DFT results

Task: estimate the HSE06 on r2SCAN+rVV10 geometries result for polar orthorhombic (Pca21) ZrO2 with In on 6.25% of the cation sites and compensating vacancies on 1.56% of the O sites (stress-free, one quasi-random Zr30In2O63 cell, lowest unconstrained path found for polarization reversal in 32 formula units).
Answer: calculated energy gap (at the transition state) 5.01 eV

Task: estimate the DFT (LDA) result for wurtzite AlN containing 16.7 at.% boron relative to total cations ((0001) thin film under -3% biaxial strain, one quasirandom Al$_{40}$B$_8$N$_{48}$ supercell) (remark: the same calculation in HSE06 missed its lab check).
Answer: calculated energy gap (counting any defect levels) 4.52 eV

Task: estimate the HSE06 on r2SCAN+rVV10 geometries result for rock salt GaN with Mg on 16.7% of the cation sites and Si on 16.7% of the cation sites (stress-free, one quasi-random Ga32Mg8Si8N48 cell) (remark: this method missed its lab check).
Answer: calculated energy gap (counting any defect levels) 2.68 eV

Q: What does r2SCAN+rVV10 give for perovskite CaTiO$_3$:Y,Al (4 Y_Ca + 4 Al_Ti per 8 f.u.) (P1, one SQS, σ$_{ij}$ = 0) (remark: not checked against measurements)?
A: The calculated energy gap is 3.13 eV.

Task: estimate the DFT-HSE06 result for (Mg, Hf)-codoped w-AlN with Mg on 12.5% and Hf on 12.5% of cation sites (zero stress, one Al$_{36}$Mg$_6$Hf$_6$N$_{48}$ special quasirandom structure (SQS)) (remark: this method missed its lab check).
Answer: calculated energy gap (counting any defect levels) 3.33 eV

Task: estimate the HSE06 on r2SCAN+rVV10 geometries result for single-layer Bi$_2$Se$_3$ on top of polar single-layer α-In$_2$Se$_3$ (1×1 on 1×1 supercell, polar layer strained to match, polarization pointing away from Bi$_2$Se$_3$, which sits on the sixfold-coordinated side) (remark: not checked against measurements).
Answer: calculated energy gap 0.88 eV

Q: What does DFT (LDA) give for Sc-substituted GaN in the rocksalt structure (Sc cation-site fraction 12.5%) (zero stress, one Ga$_{42}$Sc$_6$N$_{48}$ special quasirandom structure (SQS)) (remark: the same calculation in HSE06 missed its lab check)?
A: The calculated energy gap (counting any defect levels) is 1.13 eV.

Q: What does HSE06 on r2SCAN+rVV10 geometries give for (Zn, Mo)-codoped w-AlN with Zn on 12.5% and Mo on 4.17% of cation sites (zero pressure, single Al$_{40}$Zn$_6$Mo$_2$N$_{48}$ SQS realization, uniform (no nucleation or domain walls) switching through the layered hexagonal structure) (remark: a structure has almost no gap, so the k-mesh may be too coarse)?
A: The calculated energy gap (at the transition state) is 0.70 eV.

Q: What does HSE06 on r2SCAN+rVV10 geometries give for yttrium-doped tetragonal Hf$_{0.5}$Zr$_{0.5}$O$_2$ (space group P42/nmc) with Y on 6.25% of its cation sites and compensating vacancies on 1.56% of its O sites (coherent with the (001) plane of the polar phase at 0% biaxial strain, in its own most stable orientation, one SQS supercell (Hf$_{15}$Zr$_{15}$Y$_2$O$_{63}$)) (remark: not checked against measurements; the tetragonal cell is distorted, and is tetragonal only on average)?
A: The calculated energy gap (counting any defect levels) is 5.77 eV.

Task: estimate the r2SCAN+rVV10 result for rutile TiO2 with 1 In for Ti and 1 Cl for O in 8 formula units (lowest arrangement found, stress-free, space group Cm) (remark: not checked against measurements).
Answer: calculated energy gap 2.39 eV

Q: What does HSE06 on r2SCAN+rVV10 geometries give for wurtzite GaN containing 8.33 at.% scandium relative to total cations ((0001) layer, +2% biaxial strain, one quasi-random Ga$_{44}$Sc$_4$N$_{48}$ structure, lowest polarization-inversion path found with no constraint on the path, 48 formula units)?
A: The calculated energy gap (at the transition state) is 3.00 eV.

Q: What does DFT (LDA) give for HfO$_2$ in space group Pca2₁ (No. 29) (film orientation (111), biaxial strain ε = 0%) (remark: not checked against measurements)?
A: The calculated energy gap is 4.37 eV.

Task: estimate the HSE06 on r2SCAN+rVV10 geometries result for rutile-type TiO$_2$ (biaxially strained (001) film, ε = +1%, space group I212121) (remark: not checked against measurements; its symmetry isn't settled).
Answer: calculated energy gap 3.42 eV

Task: estimate the DFT-PBEsol result for the 12-formula-unit anatase TiO$_2$ cell containing 1 Ca_Ti and 1 oxygen vacancy (V_O) (minimum-energy configuration among those examined, no residual stress, sp. gr. Cm) (remark: not checked against measurements).
Answer: calculated energy gap 2.64 eV

Task: estimate the HSE06 on r2SCAN+rVV10 geometries result for HfO$_2$:Al,Ti (Pbcn, cation fractions 12.5% Al and 6.25% Ti, compensating V_O on 3.12% of O sites) (zero stress, one Hf$_{26}$Al$_4$Ti$_2$O$_{62}$ special quasirandom structure (SQS)) (remark: not checked against measurements).
Answer: calculated energy gap (counting any defect levels) 4.84 eV

Task: estimate the r2SCAN+rVV10 result for antipolar orthorhombic (Pbca) HfO2 with Y on 3.12% of the cation sites, Gd on 3.12% of the cation sites and compensating vacancies on 1.56% of the O sites (stress-free, one quasi-random Hf30YGdO63 cell) (remark: not checked against measurements; 4f levels left out).
Answer: calculated energy gap (counting any defect levels) 3.93 eV